First-principles data

Crystal  Symmetry  System  Theory  Remark  E<sub>surf</sub> [J/m²]  experimental value
VWRu(100)  P4/nmm  4.5 Å thick film  DFT (r2SCAN)  doubtful  3.27  -
BaPtBi<sub>3</sub>(010)  Pmn2<sub>1</sub>  6.5 Å thick film  r2SCAN+D3(BJ)  -  0.45  -
zinc-blende InP  F-43m  (110) surface, 6.2 Å film  PET-OMat-S+D3(BJ) (machine-learned potential)  -  0.84  surface energy 0.86 J/m² (single crystal, (110) face, indentation bend fracture)
KAsF6  C2/m  (001) surface, 16.8 Å film  hybrid DFT (HSE06)  -  0.05  -